DFT results

Compound  Symmetry  Case  Theory  Conduction band minimum below the vacuum level [eV]
Sr2BeP2  Cmc21  (100) surface, 7.9 Å film  hybrid DFT (HSE06)  2.71
Li3ClI2  Imm2, #44  (100) slab, 4.3 Å thick  DFT (PBEsol)  1.95